Computed values

compound, space group, system, method, remark, substitution energy E_sub [eV]
trigonal SnZr2HfS8, #156, "bromine dopant on a sulfur site (Br_S) (site 1 of 8), 1 out of 24", HSE06+D3(BJ), doubtful: it includes the strain energy of another functional's geometry, 0.5
rhombohedral ordered Sc2CuGa0.5Al0.5, #166, "zinc dopant on an aluminum site (Zn_Al), 1 out of 4", BEEF-vdW, doubtful: it includes the strain energy of another functional's geometry, 0.2
monoclinic Sr3SeTe2, #12, "phosphorus dopant on a selenium site (P_Se), 1 out of 5", PBEsol, doubtful, 3.0
m-ZrO2, -, "tin dopant on a zirconium site (Sn_Zr), 1 out of 8", r2SCAN, -, 6.2
trigonal ordered Ge0.75Si0.25, #156, "bismuth dopant on a silicon site (Bi_Si) (site 1 of 4), 1 out of 12", r2SCAN, -, 1.3
cubic VMg2O4, #227, "tantalum dopant on a magnesium site (Ta_Mg), 1 out of 8", PBEsol, -, 1.7
monoclinic TaTe4, #15, "rhenium dopant on a tantalum site (Re_Ta), 1 out of 6", LDA, doubtful: it includes the strain energy of another functional's geometry, 2.1
orthorhombic NiBaO2, #63, "indium dopant on a nickel site (In_Ni), 1 out of 8", PBEsol, -, 1.3
Pt8Ga, I4/mmm, "Ir substituting for Pt (next to 2 Ga and 10 Pt), 1 in 24", r²SCAN+SOC, doubtful: it includes the strain energy of another functional's geometry, 0.5
cubic V2Ti, #227, "tungsten dopant on a titanium site (W_Ti), 1 out of 8", SCAN, doubtful: it includes the strain energy of another functional's geometry, -0.6
hexagonal Sc2GeTe, #194, "antimony dopant on a germanium site (Sb_Ge), 1 out of 8", r²SCAN+rVV10, doubtful: it includes the strain energy of another functional's geometry, -0.4
hexagonal PtLaAs, #187, "barium dopant on a lanthanum site (Ba_La), 1 out of 12", MS-PBEl, doubtful: it includes the strain energy of another functional's geometry, 1.3